Simulation summary

Rh in Fm-3m, interstitial Cl, most stable site, Cl next to 6 Rh, Cl taken from Cl2 gas | r2SCAN+rVV10 on rescaled r2SCAN geometries (remark: not checked against measurements; the small cell strains the interstitial, raising its energy) | energy of solution ΔE_sol (ZPE not included): 5.25 eV | heat of solution with the ZPE correction calculated in r2SCAN: 5.31 eV
gaseous IrOF2, name: difluorooxoiridium | ωB97M-V//ωB97X-D3(BJ) | weight of Ir-centered 5d orbitals in the vertical-ionization hole orbital: 55 % | weight of O-centered 2p orbitals in the vertical-ionization hole orbital: 38 % | weight of F-centered 2p orbitals in the vertical-ionization hole orbital: 6 % | RMS radius of the orbital vacated by vertical ionization: 1.3 angstrom
(Be, F) co-doped rutile TiO2 with 1 Be replacing Ti and 2 F replacing O in 8 formula units, single-domain Cm phase, lowest-energy configuration sampled, clamped at its stress-free lattice, 0 K, parent rutile axes ordered a ≤ b | DFT-LDA (remark: the same calculation in r2SCAN+rVV10 missed its lab check; the cell is polar, so this may be a frozen ferroelectric's response; undoped rutile TiO2 comes out much too soft) | static relative permittivity ε_r (lowest principal value): 63.2 | middle principal value of the diagonalised static permittivity tensor: 84.3 | ε_static (largest eigenvalue): 84.5
amorphous In-Ga-Zn oxide (In:Ga:Zn = 1:3:6), Zn atom (neighbours O at 1.90, 1.95, 2.05 and 2.07 Å; nearest metal Zn at 2.83 Å; 4.55 Å from the defect) at an O vacancy (charge +1; the missing O was bonded to 1 In, 2 Ga and 1 Zn; nearest metals Ga at 1.7 Å, Zn at 2.2 Å, In at 2.6 Å, Ga at 2.8 Å and Ga at 3.1 Å) | r²SCAN (remark: a learned potential made the glass; this form is never the stable one in HSE06) | integrated s spin density within the atom's PAW sphere: 0.004 electrons | p-orbital spin population in the atom's PAW sphere: 0.002 electrons | d component of the site-projected spin magnetisation (PAW sphere): 0.001 electrons
Pt1 Si1 Zr1 in Pnma, DFT-r2SCAN optimised structure, b_0 < a_0 < c_0 | GGA-PBEsol | ballistic conductance per unit area across the (111) plane: 0.0680 ×10¹⁵ S/m²
a-HfO2 (6.7 OH/nm²), bis(2,4-dimethylpentadienyl)ruthenium adsorbed, surface cell area 1.19 nm² | r2SCAN+rVV10 (remark: one patch of a glass that a learned potential made) | Δμ per cell on adsorption (positive for positive end outward): 0.19 e Å | ZPVE contribution to the adsorption energy: 0.04 eV | entropy of adsorption in the harmonic approximation at 250 °C and 1 bar: -190 J/(mol K)
charge-compensated Ni-doped tetragonal Hf0.5Zr0.5O2 (P42/nmc) with Ni on 6.25% of cation sites and vacancies on 3.12% of O sites, fully relaxed, single Hf15Zr15Ni2O62 SQS | GGA-PBEsol (remark: the same calculation in r2SCAN+rVV10 missed its lab check; the tetragonal cell is distorted, and is tetragonal only on average) | mean static dielectric constant at fixed strain: 34.8 | smallest principal static relative permittivity, strain-clamped: 20.9 | intermediate principal value of the clamped static dielectric tensor: 37.2 | largest principal static ε_r at constant strain: 46.4
gaseous AsCl2(SMe), name: dichloro(methanethiolato)arsine | B2GP-PLYP-D3(BJ)//ωB97X-D3(BJ) (remark: not checked against measurements) | vertical ionisation energy (VIE): 9.53 eV | ionization energy (adiabatic): 9.12 eV | vertical electron affinity (VEA): 0.16 eV | adiabatic EA: 1.62 eV | vertical detachment energy of the anion: 3.05 eV
gaseous HNC, name: hydrogen isocyanide | PBE0-D3(BJ)//ωB97X-D3(BJ) | vertical ionisation energy (VIE): 12.05 eV | ionization energy (adiabatic): 11.97 eV
(101)-oriented alpha-cristobalite SiO2 with 4.9 surface NH2 sites per nm², band of the antisymmetric N-H stretch of NH2 bonded to Si (4 modes per cell) at the reacting site after the step N-H* + HfCl4 → N-HfCl3* + HCl, 1.6 nm² surface cell | HSE06-D3(BJ) (remark: such values missed their lab check in r2SCAN+rVV10; one of several forms of this termination; the product may have lower forms) | intensity-weighted mean harmonic frequency: 3623 cm-1
a-TiO2 (4.1 OH/nm²), reaction O-[C3H9Si]* + MoO2Cl2 → O-MoOCl2(O[C3H9Si])* at a full inhibitor layer of (dimethylamino)trimethylsilane (bound by SiMe3(NMe2) + H* → SiC3H9* + C2H7N; 3.4 per nm²), less one molecule per cell,, 1.46 nm² supercell, gas pressure 10 Pa | transition-state theory on HSE06-D3(BJ)//r2SCAN+rVV10 (remark: not checked against measurements; one patch of a glass that a learned potential made; the product can fall back, so it assumes a further step that takes 1 s; with estimated vibrations) | log10 of the net rate per site in s⁻¹ at 250 °C, ignoring competing reactions: -8.7 | log10 of the net rate per site in s⁻¹ at 400 °C, ignoring competing reactions: -7.6 | log10 of the net rate per site in s⁻¹ at 550 °C, ignoring competing reactions: -8.7
Al1 Zr3 in Pm-3m, V_Zr–V_Al complex | RPBE (remark: not checked against measurements) | E_bind (positive means attraction) for Al vacancy and Zr vacancy: 0.17 eV
a-In-Zn-O (cation ratio In:Zn = 1:1), In atom (bonded to 5 O; 3.46 Å from the defect) at an O vacancy (charge 0; the missing O was bonded to 3 In and 1 Zn; nearest metals Zn at 1.9 Å, In at 2.1 Å, In at 2.2 Å, In at 2.7 Å and Zn at 3.3 Å) | HSE06 on r2SCAN geometries (remark: such values missed their lab check, which had only other elements; a learned potential made the glass; the structure isn't a minimum in HSE06; it may ionize in a larger cell) | ¹¹⁵In NMR quadrupolar coupling parameter C_Q: 210 MHz
interstitial H near the interface of SiO2 on Si(001) under 1.5% biaxial compression, 8.3 Å into the Si from interface 1, bonded to 2 Si at charge +1, bonded to 1 Si at charge -1 | HSE (remark: one site in one model) | net spin moment of the cell at charge -1: 0.00 μB | shortest interatomic distance from the H atom to a bonded neighbour, Si, charge state -1: 1.704 angstrom | IAO charge of the H atom, charge state -1: -0.25 e
wurtzite-type AlN with magnesium substituted on 16.7% and tantalum on 8.33% of the cation sites, (0001) layer biaxially strained by -1%, one Al36Mg8Ta4N48 quasirandom cell, no configurational averaging | GGA-PBEsol (remark: not checked against measurements) | v_L along c at constant D: 8.83 km/s
monoclinic zirconium dioxide in P2_1/c, Si–O complex (Si_Zr–O_i), C1-symmetric defect at the 3-fold O site, q = 0 | r²SCAN (remark: the structure may be metastable in r2SCAN) | d(O–O) at the defect: 1.454 angstrom | minimum Si-O bond distance at the defect site: 1.655 angstrom | net spin magnetic moment: 0 μB
gallium(III) phosphide (GaP), P vacancy (V_P), charge 0, spin 1/2, about Cs symmetry, nucleus: Ga with 3 P at 2.39 to 2.49 Å, 3.59 Å from the atom with the most spin | HSE (remark: this charge is never the stable one; rough, as it's sensitive to the k-mesh; the isotropic part lacks core polarization) | ⁶⁹Ga isotropic hyperfine coupling: 293 MHz | b(⁶⁹Ga) (axial hf term, A∥ = a + 2b): 14.7 MHz
amorphous-phase Zr2Al2O7, reaction Al-O + HF → Al-F + H-O of one molecule with one Al-O bond, at one 1.75 Å bond picked for a low transition state, with the attacked Al bonded to 4 O, and the leaving O to 2 Al and 1 Zr at angles of 108° and 112° to the bond, before the molecule comes | r2SCAN+rVV10 (remark: a learned potential made the glass) | net Bader charge of the aluminum atom under attack: 2.48 e | net Bader charge on the departing O: -1.62 e
the aqueous oxidation of the Ge-H bond of Ge(OH)3-H by H2O2, 3 further explicit waters, etchant at 1 mol/L, multistep oxidation | ωB97M-V/SMD//B3LYP-D4 (remark: this method missed its lab check; probably too high, as this functional overestimates saddles with a long O-O bond; ωB97M-V's barriers for Ge and SiGe are far above those from measured etch rates) | gas-phase electronic component of the free-energy barrier at 25 °C: 27.9 kJ/mol | continuum solvation component of the Gibbs free energy barrier at 25 °C: 52.1 kJ/mol | ZPE contribution to ΔG‡ at 25 °C: 4.5 kJ/mol | thermal enthalpy contribution to ΔG‡ at 25 °C: -3.9 kJ/mol | −TΔS‡ at 25 °C: 59.3 kJ/mol
gas-phase reaction e + Ru(PH3) → Ru⁺ + PH3 + 2e | ωB97M-V//ωB97X-D3(BJ) (remark: not checked against measurements; a species has a lower, rearranged form; an atom's spin-orbit lowering may be too small) | thermochemical onset at 0 K: 8.14 eV
atomic Cl adsorbed on bare diamond(100), with symmetric dimers (2×1), coverage 0.99 per nm² | r2SCAN+rVV10 | closest bonding distance of adsorbate Cl to surface C: 1.78 angstrom
V_O–H complex near the a-Al2O3/a-InGaZnO4 interface, 2.5 angstroms inside the InGaZnO4 (amorphous) from interface 2 | HISS (remark: one site in one model; the glass itself may hold the carrier; the passivant doesn't stay bonded at the defect; includes a wider rearrangement of the stack; its depth differs with its charge; the same calculation in HSE06 missed its lab check) | +3/+1 CTL referenced to the VBM of amorphous InGaZnO4: 3.29 eV
restructured amorphous Si3N4 with fluorine and NH, one impact of a neutral 50 eV Ar atom, incident along the normal, on a line that passes 1.77 Å from H 0.7 Å above the top and 1.30 Å from N at the top, slab at 0 K | r2SCAN molecular dynamics (remark: the total energy wasn't well conserved; one trajectory, not a mean; a learned potential made the glass) | largest recoil energy imparted to any one silicon atom of the target: 8.13 eV | largest recoil energy imparted to any one nitrogen atom of the target: 6.19 eV | largest recoil energy imparted to any one fluorine atom of the target: 0.79 eV | largest recoil energy imparted to any one hydrogen atom of the target: 2.02 eV
hydroxylated wurtzite ZnO(0001) carrying 5.6 μ-OH per nm², after 5.5 HCl per nm² were adsorbed, removal of one surface atom as ZnCl2(g), 1.08 nm² supercell | r2SCAN+rVV10 (remark: not checked against measurements; a rebuilt layer, which a real surface needn't reach; an upper bound; the polar slab has an unscreened field) | E_removal (easiest site found, any ligands from the surface): 3.98 eV
gaseous C6H5Br⁻, doublet, anion of: bromobenzene | ωB97X-D3(BJ) | carbon–bromine bond length: 2.740 angstrom | r_min(C–C bond): 1.381 angstrom | longest C–C bond: 1.396 angstrom | carbon–hydrogen bond length: 1.087 angstrom
Ru(tmm) adsorbed on Ru(10-11), tmm: trimethylenemethane | rev-vdW-DF2 (remark: this method missed its lab check) | formation energy relative to Ru(s), CH4(g) and H2(g): 2.92 eV
Cu(CF3C(O)CC(CF3)O)(vtms) adsorbed on Cu(111), vtms: vinyltrimethylsilane, SiC5H12 | r2SCAN+rVV10//rev-vdW-DF2 (remark: the same calculation in rev-vdW-DF2 missed its lab check; some starts fell apart, so it may be short-lived) | formation energy (against Cu(s), CH4(g), SiH4(g), H2O(g), HF(g) and H2(g)): 12.86 eV
silicon (Si), C–F complex (C_Si–F_i), charge -1, Cs but nearly C2v symmetry, local vibrational mode: the 2nd highest of 3 | PBEsol at r2SCAN's lattice | harmonic vibrational frequency (64-site supercell, single k-point): 639 cm-1
α-AlF3 (11-20), ligand transfer F* + TiCl4 → Cl* + TiFCl3, which hands Cl to a top Al atom (originally bonded to 5 F), 1.39 nm² supercell | r2SCAN+rVV10 (remark: not checked against measurements; a ligand has nearly transferred in the adsorbed state) | adsorption energy before reaction (negative if bound): -1.59 eV
an adlayer of CH3O on Al/Rh-terminated RhAl(110), 1.01 nm² cell | rev-vdW-DF2 (remark: not checked against measurements; the surface itself rearranges) | integral formation energy per adsorbate at 7.9 nm⁻² coverage, vs. CH4(g), H2O(g) and H2(g): 0.37 eV | integral formation energy per adsorbate at 8.9 nm⁻² coverage, vs. CH4(g), H2O(g) and H2(g): 0.42 eV | integral formation energy per adsorbate at 9.9 nm⁻² coverage, vs. CH4(g), H2O(g) and H2(g): 0.55 eV
gallium(III) nitride (GaN), O-on-N substitution (O_N), in the q = +1 charge state | r²SCAN | ⟨q_Bader⟩ over 4 Ga atoms at 2.0 Å from the defect centre: 1.65 e | ⟨q_Bader⟩ over 11 N atoms at 3.2 Å from the defect centre: -1.61 e
gas-phase reaction AlH2Br → AlH + HBr | transition-state theory on ωB97M-V//PBE0-D3(BJ) (remark: not checked against measurements) | log10 k∞ (s⁻¹) at 200 °C: -17.6 | log10 k∞ (s⁻¹) at 300 °C: -12.1 | log10 k∞ (s⁻¹) at 400 °C: -8.2